1. HgMg2SeTe2 [I-4m2]: PET-OMat-S (machine-learned potential) VRH shear modulus G 14.06 GPa, Young's modulus E in the Hill approximation 37.43 GPa, elastic tensor component C11 59.89 GPa, elastic tensor component C12 21.53 GPa, elastic tensor component C13 31.40 GPa, elastic tensor component C33 44.62 GPa
2. MnCl2 [P42/nmc, No. 137]: SevenNet-0+D3(BJ) (machine-learned potential) (remark: not the ground state; doubtful: it relaxed to a cell whose proportions differ from the given one's by over 8%) VRH shear modulus G 6.07 GPa, Young's modulus E in the Hill approximation 16.54 GPa, elastic tensor component C11 37.95 GPa, elastic tensor component C12 11.25 GPa, elastic tensor component C13 15.50 GPa, elastic tensor component C33 23.17 GPa